Calculated properties

| Compound | Theory | Electron band mass [m_0] |
|---|---|---|
| n = 2 Ruddlesden–Popper Ba<sub>3</sub>Hf<sub>2</sub>S<sub>7</sub> | optB88-vdW | 0.26 |